DFT results

When scandium at the silicon position in sinoite (Si2N2O) (charge 0, spin 1/2, about C1 symmetry, nucleus: Si with 1 O at 1.61 Å and 3 N at 1.71 to 1.75 Å, 1.75 Å from the atom with the most spin) is calculated with DD-PBE0 on HSE06 geometries (remark: the isotropic part lacks core polarization), the ²⁹Si isotropic hyperfine coupling constant is 28.3 MHz and the anisotropic part b of the silicon-29 hyperfine interaction (where A∥ = a + 2b) is 0.21 MHz. When a defect pair of chlorine at the carbon position and boron at the silicon position in 4H-SiC (P6_3mc) (4H polytype, charge +1, spin 1/2, on the hexagonal site of C and the quasi-cubic site of Si, about C1 symmetry, nucleus: Si with 4 C at 1.89 to 1.91 Å and 1 Si at 2.64 Å, 2.64 Å from the atom with the most spin) is calculated with HSE06 (remark: the isotropic part lacks core polarization), the ²⁹Si isotropic hyperfine coupling constant is -2.08 MHz and the anisotropic part b of the silicon-29 hyperfine interaction (where A∥ = a + 2b) is -1.46 MHz. When a defect pair of manganese at an interstitial site and gold on a lattice site in Si-I (charge -1, spin 5/2, about C3v symmetry, nucleus: Si with 3 Si at 2.33 to 2.39 Å, 1 Au at 2.43 Å and 1 Mn at 2.76 Å, 2.76 Å from the atom with the most spin, mean of 3 alike) is calculated with DD-PBE0 on HSE06 geometries (remark: sensitive to the k-mesh; rough, as it's sensitive to the k-mesh; the isotropic part lacks core polarization), the ²⁹Si isotropic hyperfine coupling constant is -6.35 MHz and the anisotropic part b of the silicon-29 hyperfine interaction (where A∥ = a + 2b) is -1.71 MHz. When vanadium (V, which isn't a vacancy) on Si's site in β-Si3N4 (P63/m) (charge -2, spin 3/2, about Cs symmetry, nucleus: Si with 4 N at 1.65 to 1.77 Å, 3.0 Å from the atom with the most spin, mean of 2 alike) is calculated with PBEsol on HSE06 geometries (remark: the isotropic part lacks core polarization), the ²⁹Si isotropic hyperfine coupling constant is -14.4 MHz and the anisotropic part b of the silicon-29 hyperfine interaction (where A∥ = a + 2b) is -0.68 MHz. When mercury at the silicon position in α-quartz SiO2 (P3_221) (charge -1, spin 1/2, about C2 symmetry, nucleus: Si with 4 O at 1.60 to 1.62 Å, 6.23 Å from the atom with the most spin, mean of 2 alike) is calculated with HSE06 (remark: the isotropic part lacks core polarization), the ²⁹Si isotropic hyperfine coupling constant is -1.64 MHz and the anisotropic part b of the silicon-29 hyperfine interaction (where A∥ = a + 2b) is -0.28 MHz. When a defect pair of hydrogen at an interstitial site and tin at the germanium position in zinc-blende Si0.5Ge0.5 (an ordered alloy, charge 0, spin 1/2, about C3v symmetry, nucleus: Si with 1 H at 1.56 Å, 3 Ge at 2.39 Å and 1 Sn at 2.85 Å, 2.85 Å from the atom with the most spin) is calculated with DD-PBE0 on HSE06 geometries (remark: this charge is never the stable one; sensitive to the k-mesh; the isotropic part lacks core polarization), the ²⁹Si isotropic hyperfine coupling constant is -7.59 MHz and the anisotropic part b of the silicon-29 hyperfine interaction (where A∥ = a + 2b) is 0.08 MHz. When Cl on O's site next to Si on Zr's site in monoclinic ZrO2 (P21/c) (charge 0, spin 1/2, on the O site with 3 Zr at a mean 2.09 Å, about C1 symmetry, nucleus: Si with 5 O at 1.72 to 1.86 Å and 1 Cl at 2.35 Å, part of the defect, 4.67 Å from the atom with the most spin) is calculated with r2SCAN on HSE06 geometries (remark: this charge is never the stable one; the isotropic part lacks core polarization), the ²⁹Si isotropic hyperfine coupling constant is -0.18 MHz and the anisotropic part b of the silicon-29 hyperfine interaction (where A∥ = a + 2b) is -0.07 MHz. We ran r2SCAN on HSE06 geometries on a defect pair of silicon at the gallium position and beryllium at the gallium position in beta-Ga2O3 (charge +1, spin 1/2, on the Ga site with 4 O at a mean 1.84 Å and the Ga site with 4 O at a mean 1.84 Å, about Cs symmetry, nucleus: Si with 4 O at 1.64 to 1.65 Å, part of the defect, 3.22 Å from the atom with the most spin) (remark: the isotropic part lacks core polarization) and found that its ²⁹Si isotropic hyperfine coupling constant is 0.79 MHz and its anisotropic part b of the silicon-29 hyperfine interaction (where A∥ = a + 2b) is -0.45 MHz. We ran HSE06 on a defect pair of a hafnium vacancy and a silicon-on-hafnium antisite in zircon-type HfSiO4 (charge -1, spin 1/2, about C1 symmetry, nucleus: Si with 4 O at 1.61 to 1.70 Å, 1.7 Å from the atom with the most spin) (remark: the isotropic part lacks core polarization) and found that its ²⁹Si isotropic hyperfine coupling constant is 32.7 MHz and its anisotropic part b of the silicon-29 hyperfine interaction (where A∥ = a + 2b) is -1.03 MHz. When a defect pair of silicon at the aluminum position and oxygen at the nitrogen position in w-AlN (charge +1, spin 1/2, about Cs symmetry, nucleus: Si with 3 N at 1.78 Å, part of the defect and with the most spin) is calculated with HSE06 (remark: this charge is never the stable one; the isotropic part lacks core polarization), the ²⁹Si isotropic hyperfine coupling constant is -885 MHz and the anisotropic part b of the silicon-29 hyperfine interaction (where A∥ = a + 2b) is -60.6 MHz.